Relaxed structures from a DFT study of interstitial Cu at the In core of the Lomer edge dislocation in InP (F-43m)

They can include metastable forms and reference structures, such as a clean host or a free molecule. Learned potentials proposed many of the starting structures, and made any amorphous part.

The defect in the dipole's cell (CuIn280P280, charge +3), relaxed in r2SCAN:
561
Lattice="20.6708 -20.9767 -2.0937 20.6722 20.9767 2.0832 0 0 16.707" pbc="T T T"
In 20.698 -18.764 -0.01
P 22.86 -17.258 -0.011
P 18.727 -17.211 -0.011
In 21.263 -12.776 -0.01
In 25.398 -12.797 -0.016
In 17.212 -12.658 -0.006
In 13.134 -12.463 -0.006
P 23.347 -11.265 -0.013
P 27.551 -11.341 -0.014
P 19.282 -11.206 -0.008
P 11.022 -11.111 -0.003
P 15.233 -11.11 0
In 8.938 -6.962 0.002
In 13.108 -6.96 0.001
In 17.206 -6.851 -0.008
In 21.213 -6.752 -0.01
In 25.362 -6.737 -0.013
In 29.583 -6.646 -0.013
In 33.801 -6.647 -0.014
P 11.023 -5.591 0.015
P 6.928 -5.466 0.006
P 15.112 -5.457 0.006
P 19.13 -5.238 -0.008
P 23.239 -5.229 -0.01
P 27.415 -5.175 -0.012
P 35.969 -5.176 -0.014
P 31.692 -5.059 -0.013
In 9.664 -1.165 0.044
In 1.551 -0.77 -0.003
In 5.702 -0.844 0.005
In 16.348 -0.846 0.003
In 20.492 -0.77 -0.007
In 24.693 -0.739 -0.01
In 28.97 -0.65 -0.012
In 34.416 -0.65 -0.014
In 38.693 -0.739 -0.014
In 12.394 -1.171 0.059
P 9.054 -2.621 2.043
P 20.22 -20.208 2.077
In 23.122 -15.781 2.076
In 19.003 -15.749 2.078
P 21.109 -14.252 2.078
P 25.276 -14.304 2.075
P 17.118 -14.088 2.081
In 19.3 -9.762 2.08
In 23.368 -9.763 2.076
In 27.549 -9.788 2.074
In 11.022 -9.715 2.086
In 15.223 -9.71 2.087
P 8.919 -8.348 2.092
P 13.12 -8.34 2.096
P 17.27 -8.261 2.083
P 25.45 -8.256 2.076
P 21.315 -8.226 2.078
P 29.62 -8.201 2.075
In 11.023 -4.151 2.078
In 7.025 -4.044 2.089
In 15.007 -4.027 2.085
In 18.918 -3.776 2.08
In 23.027 -3.745 2.078
In 27.266 -3.664 2.076
In 36.116 -3.665 2.074
In 31.691 -3.509 2.075
P 12.976 -2.608 2.076
P 5.232 -2.303 2.069
P 16.801 -2.286 2.081
P 20.888 -2.225 2.079
P 25.05 -2.209 2.077
P 38.333 -2.209 2.073
P 29.365 -2.117 2.076
P 34.019 -2.117 2.074
In 13.558 2.034 2.085
In 8.547 2.072 2.073
In 4.205 2.186 2.082
In 17.844 2.188 2.081
In 22.018 2.211 2.078
In 26.106 2.245 2.077
In 37.282 2.246 2.074
In 29.918 2.753 2.076
In 33.471 2.753 2.076
P 11.039 3.232 2.086
P 6.466 3.611 2.09
P 15.593 3.623 2.078
P 19.861 3.72 2.078
P 23.989 3.763 2.078
P 27.811 4.066 2.076
P 35.578 4.067 2.075
P 31.694 4.466 2.075
In 8.944 8.035 2.076
In 13.103 8.035 2.076
In 17.317 8.175 2.077
In 21.452 8.198 2.078
In 25.502 8.315 2.079
In 29.583 8.512 2.079
P 11.023 9.618 2.079
P 15.165 9.636 2.078
P 19.368 9.709 2.078
P 23.433 9.768 2.078
P 27.481 9.862 2.083
In 25.506 14.118 2.078
In 17.35 14.237 2.078
In 21.498 14.221 2.077
P 19.474 15.745 2.078
P 23.582 15.733 2.075
In 9.707 -1.226 4.043
In 20.698 -18.765 4.165
P 22.862 -17.258 4.166
P 18.728 -17.212 4.167
In 21.263 -12.776 4.166
In 25.399 -12.795 4.165
In 17.212 -12.658 4.169
In 13.134 -12.465 4.169
P 23.346 -11.264 4.166
P 27.551 -11.339 4.164
P 19.282 -11.207 4.168
P 11.021 -11.115 4.17
P 15.233 -11.112 4.17
In 8.941 -6.942 4.174
In 13.088 -6.926 4.174
In 17.194 -6.841 4.17
In 21.21 -6.75 4.166
In 25.361 -6.737 4.165
In 29.583 -6.646 4.164
In 33.8 -6.647 4.163
P 6.928 -5.452 4.175
P 11.006 -5.54 4.174
P 15.106 -5.443 4.17
P 19.128 -5.237 4.167
P 23.238 -5.229 4.166
P 27.415 -5.176 4.164
P 35.968 -5.177 4.163
P 31.692 -5.059 4.163
In 12.44 -1.23 4.151
In 5.656 -0.872 4.15
In 1.538 -0.777 4.169
In 16.35 -0.846 4.164
In 20.493 -0.771 4.166
In 24.694 -0.739 4.166
In 28.97 -0.65 4.164
In 34.414 -0.651 4.163
In 38.688 -0.74 4.162
P 7.897 0.62 4.175
P 14.126 0.621 4.16
P 3.73 0.738 4.167
P 18.304 0.741 4.166
P 22.491 0.767 4.166
P 26.703 0.825 4.166
P 36.683 0.827 4.162
P 30.578 1.373 4.164
P 32.81 1.374 4.164
In 11.032 4.866 4.152
In 6.655 5.138 4.158
In 15.396 5.122 4.165
In 19.596 5.194 4.166
In 23.713 5.225 4.166
In 27.696 5.495 4.165
In 35.692 5.497 4.164
In 31.694 5.815 4.165
P 8.92 6.465 4.166
P 13.135 6.466 4.165
P 17.439 6.668 4.167
P 21.608 6.724 4.166
P 25.597 6.886 4.166
P 29.589 7.124 4.165
P 33.8 7.125 4.164
In 11.022 11.184 4.167
In 15.165 11.187 4.167
In 19.344 11.209 4.166
In 23.412 11.21 4.167
In 27.489 11.261 4.17
P 17.263 12.719 4.167
P 21.397 12.747 4.165
P 25.442 12.711 4.169
P 13.094 12.775 4.168
In 19.682 17.228 4.167
In 23.783 17.189 4.163
P 21.821 18.749 4.164
P 13.119 -8.342 6.249
In 11.057 -4.123 6.245
P 38.332 -2.21 6.25
Cu 8.262 -0.401 6.231
In 13.576 2.022 6.242
In 8.572 2.238 6.233
P 20.22 -20.207 6.254
In 23.122 -15.779 6.254
In 19.003 -15.748 6.255
P 21.109 -14.251 6.255
P 25.279 -14.307 6.256
P 17.118 -14.088 6.257
In 19.3 -9.763 6.256
In 23.368 -9.762 6.255
In 27.549 -9.788 6.254
In 11.022 -9.718 6.255
In 15.223 -9.71 6.254
P 8.918 -8.352 6.251
P 17.27 -8.262 6.255
P 25.45 -8.256 6.254
P 21.314 -8.225 6.255
P 29.62 -8.201 6.253
In 7.04 -4.035 6.254
In 15.006 -4.023 6.251
In 18.918 -3.777 6.253
In 23.026 -3.745 6.254
In 27.266 -3.664 6.253
In 36.115 -3.666 6.251
In 31.691 -3.51 6.252
P 9.063 -2.572 6.264
P 12.986 -2.57 6.251
P 5.232 -2.305 6.252
P 16.802 -2.285 6.251
P 20.888 -2.225 6.254
P 25.049 -2.21 6.254
P 29.365 -2.118 6.253
P 34.019 -2.118 6.251
In 4.197 2.172 6.255
In 17.847 2.188 6.252
In 22.019 2.211 6.254
In 26.106 2.244 6.254
In 37.282 2.246 6.25
In 29.918 2.752 6.253
In 33.471 2.753 6.252
P 11.056 3.273 6.252
P 6.441 3.643 6.257
P 15.596 3.626 6.255
P 19.862 3.721 6.255
P 23.99 3.763 6.255
P 27.811 4.065 6.253
P 35.578 4.067 6.252
P 31.694 4.465 6.253
In 8.945 8.039 6.255
In 13.103 8.037 6.254
In 17.317 8.176 6.256
In 21.451 8.197 6.254
In 25.501 8.314 6.254
In 29.582 8.51 6.253
P 11.024 9.62 6.256
P 15.165 9.637 6.256
P 19.368 9.71 6.256
P 23.432 9.767 6.254
P 27.48 9.86 6.254
In 25.511 14.128 6.256
In 17.349 14.237 6.256
In 21.496 14.219 6.254
P 19.471 15.744 6.254
P 23.577 15.731 6.251
In 20.7 -18.764 8.342
P 22.863 -17.257 8.341
P 18.729 -17.212 8.344
In 21.263 -12.776 8.344
In 25.398 -12.796 8.345
In 17.212 -12.657 8.344
In 13.133 -12.464 8.345
P 23.346 -11.265 8.343
P 27.552 -11.341 8.342
P 19.281 -11.206 8.345
P 11.021 -11.112 8.345
P 15.232 -11.111 8.341
In 8.937 -6.96 8.335
In 13.093 -6.946 8.332
In 17.2 -6.848 8.342
In 21.21 -6.751 8.343
In 25.361 -6.737 8.342
In 29.583 -6.646 8.341
In 33.8 -6.647 8.34
P 11.007 -5.561 8.313
P 6.927 -5.465 8.331
P 15.105 -5.451 8.331
P 19.127 -5.237 8.342
P 23.238 -5.229 8.342
P 27.414 -5.175 8.341
P 35.968 -5.176 8.34
P 31.692 -5.059 8.341
In 12.441 -1.185 8.305
In 5.651 -0.878 8.349
In 16.363 -0.85 8.334
In 1.537 -0.777 8.346
In 20.496 -0.771 8.341
In 24.695 -0.74 8.342
In 28.971 -0.651 8.341
In 34.414 -0.651 8.34
In 38.688 -0.74 8.338
P 7.892 0.615 8.313
P 14.144 0.633 8.341
P 3.731 0.737 8.349
P 18.306 0.744 8.343
P 22.492 0.768 8.343
P 26.703 0.825 8.343
P 36.683 0.827 8.339
P 30.578 1.373 8.341
P 32.81 1.374 8.341
In 11.032 4.874 8.342
In 15.392 5.118 8.347
In 19.595 5.197 8.343
In 23.713 5.226 8.343
In 27.696 5.496 8.342
In 35.692 5.497 8.341
In 31.694 5.815 8.341
P 8.919 6.468 8.346
P 13.136 6.468 8.345
P 17.436 6.666 8.346
P 21.608 6.725 8.344
P 25.597 6.886 8.342
P 29.588 7.124 8.342
P 33.799 7.125 8.341
In 11.021 11.184 8.346
In 15.163 11.186 8.345
In 19.343 11.209 8.345
In 23.409 11.207 8.342
In 27.487 11.257 8.34
P 17.262 12.719 8.345
P 21.396 12.747 8.343
P 25.44 12.707 8.34
P 13.093 12.775 8.345
In 19.68 17.227 8.343
In 23.78 17.186 8.34
P 21.819 18.748 8.342
In 9.718 -1.186 8.425
In 6.659 5.134 8.356
P 20.223 -20.205 10.432
In 23.125 -15.782 10.431
In 19.003 -15.748 10.432
P 21.112 -14.253 10.431
P 25.287 -14.319 10.427
P 17.118 -14.087 10.432
In 19.3 -9.762 10.433
In 23.368 -9.764 10.432
In 27.549 -9.789 10.431
In 11.022 -9.719 10.434
In 15.226 -9.714 10.427
P 8.918 -8.35 10.426
P 13.122 -8.343 10.421
P 17.268 -8.259 10.434
P 25.45 -8.256 10.431
P 21.314 -8.226 10.432
P 29.62 -8.201 10.43
In 6.992 -4.082 10.423
In 15.034 -4.062 10.424
In 18.92 -3.781 10.431
In 23.026 -3.747 10.431
In 27.266 -3.664 10.43
In 36.117 -3.665 10.428
In 31.691 -3.51 10.429
P 9.093 -2.69 10.382
P 12.937 -2.664 10.353
P 5.24 -2.302 10.443
P 16.793 -2.287 10.429
P 20.885 -2.225 10.43
P 25.048 -2.209 10.431
P 38.335 -2.209 10.427
P 29.364 -2.118 10.43
P 34.02 -2.117 10.428
In 13.531 2.038 10.401
In 8.565 2.067 10.397
In 4.211 2.191 10.425
In 17.837 2.195 10.421
In 22.016 2.212 10.43
In 26.105 2.244 10.431
In 37.283 2.246 10.427
In 29.918 2.752 10.43
In 33.471 2.753 10.429
P 11.037 3.243 10.417
P 6.481 3.602 10.428
P 15.577 3.616 10.438
P 19.857 3.722 10.431
P 23.988 3.763 10.432
P 27.81 4.065 10.43
P 35.578 4.066 10.429
P 31.694 4.466 10.43
In 8.946 8.036 10.438
In 13.101 8.035 10.436
In 17.317 8.176 10.434
In 21.451 8.198 10.433
In 25.501 8.315 10.43
In 29.582 8.511 10.43
P 11.023 9.619 10.435
P 15.164 9.635 10.434
P 19.367 9.709 10.433
P 23.433 9.768 10.432
P 27.481 9.861 10.428
In 25.503 14.118 10.427
In 17.348 14.236 10.433
In 21.495 14.219 10.432
P 19.471 15.745 10.432
P 23.578 15.731 10.431
In 11.028 -4.269 10.452
In 20.7 -18.763 12.522
P 22.861 -17.257 12.52
P 18.728 -17.211 12.521
In 21.264 -12.777 12.519
In 25.402 -12.805 12.518
In 17.211 -12.657 12.52
In 13.135 -12.464 12.522
P 23.351 -11.27 12.518
P 27.553 -11.345 12.517
P 19.282 -11.207 12.52
P 11.022 -11.112 12.522
P 15.232 -11.108 12.518
In 8.919 -6.983 12.527
In 13.128 -6.982 12.527
In 17.204 -6.847 12.524
In 21.212 -6.751 12.52
In 25.362 -6.737 12.519
In 29.583 -6.646 12.518
In 33.801 -6.647 12.517
P 11.023 -5.631 12.532
P 6.935 -5.453 12.533
P 15.107 -5.445 12.528
P 19.129 -5.235 12.522
P 23.238 -5.229 12.52
P 27.415 -5.175 12.518
P 35.97 -5.176 12.517
P 31.692 -5.059 12.517
In 9.077 -1.532 12.55
In 12.964 -1.528 12.534
In 1.537 -0.777 12.525
In 5.63 -0.845 12.524
In 16.42 -0.845 12.523
In 20.506 -0.776 12.521
In 24.696 -0.739 12.52
In 28.971 -0.65 12.519
In 34.415 -0.65 12.517
In 38.69 -0.739 12.516
P 7.954 0.658 12.507
P 14.104 0.654 12.524
P 3.724 0.766 12.525
P 18.325 0.768 12.522
P 22.493 0.771 12.52
P 26.703 0.826 12.52
P 36.685 0.827 12.516
P 30.578 1.373 12.518
P 32.81 1.374 12.518
In 11.023 4.843 12.528
In 6.665 5.113 12.521
In 15.386 5.12 12.524
In 19.592 5.195 12.521
In 23.712 5.226 12.52
In 27.696 5.496 12.518
In 35.692 5.498 12.517
In 31.694 5.816 12.518
P 8.922 6.455 12.521
P 13.124 6.456 12.521
P 17.433 6.664 12.521
P 21.605 6.723 12.52
P 25.597 6.887 12.519
P 29.589 7.125 12.518
P 33.799 7.127 12.517
In 11.021 11.183 12.524
In 15.164 11.186 12.523
In 19.345 11.21 12.522
In 23.412 11.21 12.521
In 27.486 11.256 12.515
P 17.263 12.719 12.522
P 21.398 12.748 12.522
P 25.444 12.713 12.521
P 13.093 12.775 12.523
In 19.682 17.227 12.521
In 23.781 17.184 12.521
P 21.825 18.749 12.52
P 20.226 -20.208 14.609
In 23.122 -15.78 14.609
In 19.001 -15.746 14.609
P 21.109 -14.251 14.608
P 25.285 -14.318 14.607
P 17.117 -14.084 14.61
In 19.304 -9.765 14.609
In 23.37 -9.765 14.605
In 27.55 -9.789 14.604
In 11.023 -9.722 14.613
In 15.233 -9.723 14.614
P 8.915 -8.358 14.621
P 13.129 -8.357 14.621
P 17.272 -8.264 14.61
P 25.451 -8.256 14.606
P 21.317 -8.227 14.608
P 29.62 -8.202 14.605
In 11.025 -4.259 14.61
In 7.015 -4.06 14.633
In 15.025 -4.055 14.63
In 18.917 -3.78 14.612
In 23.025 -3.746 14.609
In 27.266 -3.664 14.607
In 36.119 -3.665 14.605
In 31.692 -3.51 14.606
P 5.256 -2.284 14.619
P 16.79 -2.285 14.617
P 20.883 -2.225 14.612
P 25.047 -2.209 14.608
P 38.339 -2.21 14.604
P 29.365 -2.118 14.607
P 34.021 -2.118 14.605
In 8.535 2.038 14.647
In 13.518 2.036 14.649
In 4.213 2.196 14.626
In 17.834 2.195 14.623
In 22.015 2.212 14.611
In 26.105 2.245 14.608
In 37.283 2.247 14.604
In 29.918 2.753 14.607
In 33.471 2.754 14.607
P 11.024 3.232 14.617
P 6.476 3.608 14.607
P 15.572 3.611 14.606
P 19.856 3.72 14.61
P 23.987 3.763 14.609
P 27.81 4.066 14.607
P 35.578 4.068 14.606
P 31.694 4.467 14.607
In 8.945 8.029 14.612
In 13.098 8.029 14.611
In 17.316 8.176 14.609
In 21.451 8.197 14.608
In 25.503 8.316 14.607
In 29.582 8.512 14.606
P 11.021 9.616 14.611
P 15.161 9.632 14.61
P 19.367 9.708 14.609
P 23.433 9.766 14.607
P 27.482 9.864 14.606
In 25.509 14.123 14.612
In 17.351 14.238 14.61
In 21.499 14.221 14.61
P 19.475 15.746 14.61
P 23.584 15.735 14.613
P 9.11 -2.659 14.725
P 12.931 -2.651 14.717
P 7.924 0.631 16.719
P 14.129 0.625 16.706
P 3.747 0.739 16.702
P 18.3 0.741 16.699
P 22.49 0.767 16.697
P 26.702 0.825 16.696
P 36.685 0.827 16.692
P 30.578 1.373 16.695
P 32.811 1.374 16.694
In 11.024 4.845 16.705
In 6.661 5.111 16.701
In 15.389 5.116 16.696
In 19.595 5.196 16.699
In 23.714 5.227 16.697
In 27.697 5.497 16.695
In 35.692 5.499 16.694
In 31.695 5.817 16.695
P 8.919 6.455 16.7
P 13.127 6.456 16.699
P 17.434 6.664 16.695
P 21.607 6.725 16.697
P 25.599 6.889 16.696
P 29.589 7.127 16.696
P 33.799 7.129 16.695
In 11.022 11.183 16.698
In 15.164 11.186 16.697
In 19.344 11.209 16.697
In 23.41 11.207 16.696
In 27.484 11.251 16.7
P 17.263 12.719 16.697
P 21.397 12.746 16.697
P 25.442 12.707 16.696
P 13.094 12.775 16.698
In 19.689 17.229 16.698
In 23.799 17.197 16.699
P 21.832 18.751 16.699
